DFT results

| Formula | Space group | Theory | Magnetic moment at the cerium sites with the 4f moments of terbium omitted [μB] |
|---|---|---|---|
| Rb4CeTb3S8 | R-3m | r²SCAN+rVV10 | 0.99 |